Q: What does HSE give for polar orthorhombic (space group No. 29) HfO2 co-substituted with La (12.5% of cation sites) and Ge (6.25% of cation sites) plus compensating O-site vacancies (3.12% of O sites) (stress-free, one quasi-random Hf26La4Ge2O62 cell) (remark: not checked against measurements; the polar phase is strongly distorted)?
A: The lattice constant a is 5.349 Å, the lattice constant b is 5.119 Å and the lattice constant c is 5.120 Å.

Q: What does optB88-vdW//rev-vdW-DF2 give for MoOCp adsorbed on Mo(321) (remark: the same calculation in rev-vdW-DF2 missed its lab check)?
A: The formation energy (against Mo(s), CH4(g), H2O(g) and H2(g)) is 2.04 eV.

Task: estimate the r2SCAN+rVV10 result for free-standing InSe monolayer with H at the Se site (remark: not checked against measurements).
Answer: formation energy when neutral (from H2 gas and solid Se) 2.93 eV

Task: estimate the HISS result for missing oxygen atom in amorphous In-Ga oxide with an In-to-Ga atomic ratio of 2:1 (180-atom sample no. 6) (remark: a learned potential made the glass; not checked against measurements; corrected for the glass's own relaxation).
Answer: transition level below conduction band (+2/0, between each charge's most stable site) -0.26 eV

Q: What does HSE06-D3(BJ)//r2SCAN+rVV10 with a ωB97M-V cluster correction give for the etch step H(g) → H (on its neighbour Si), with the surface's Si-Si parted (the first reaction of H• near the Si-Si back bond of (*Si)2(*SiF)SiF) on F-terminated Si(100)-(2×1), one F per dimer atom (1.18 nm² cell) (remark: not checked against measurements)?
A: The reaction energy (from the separated reactants to the product) is -0.93 eV.

Q: What does r2SCAN+rVV10 give for a surface F atom (bonded to Hf, and to Al of the adsorbate; 0.4 Å below the adsorbate-free surface's top heavy atom) beside reacted AlMe3 (split into CH3Al (on F) and C2H6 (with no bond to the surface)) on fluorinated monoclinic HfO2(-111) surface (18.3 F/nm²) (coverage 0.76 per nm²) (remark: the surface is metastable, as it has a lower form; other products may be lower)?
A: The bond length F-Hf is 2.23 Å and the bond length F-Al (to the adsorbate) is 1.72 Å.

Task: estimate the PBEsol on rescaled r2SCAN geometries result for an unsupported (100) film with a thickness of 0.43 nm, made of cubic Mo3Si (Pm-3n) (3 atomic layers, both faces Mo/Si-terminated, 300 K, current along the more conductive in-plane <100> axis) (remark: not checked against measurements).
Answer: ballistic conductance per width (Fermi level shifted by -0.2 eV) 5.61 G₀/nm, ballistic conductance per width (Fermi level shifted by -0.1 eV) 5.78 G₀/nm, ballistic conductance per width (Fermi level shifted by +0.1 eV) 5.14 G₀/nm and ballistic conductance per width (Fermi level shifted by +0.2 eV) 5.17 G₀/nm

Q: What does r²SCAN give for an O atom (bonded to 3 Ga; 2.59 Å from the defect) at an O vacancy holding two H (charge 0; as two H on metals; the missing O was bonded to 3 Ga; nearest metals Ga at 1.6 Å, Ga at 1.8 Å, Ga at 2.7 Å, Ga at 2.8 Å and Ga at 3.4 Å) in Ga2O3 with an amorphous structure (remark: such values missed their lab check; a learned potential made the glass)?
A: The quadrupole coupling C_Q of ¹⁷O is 6.61 MHz and the field-gradient asymmetry η is 0.42.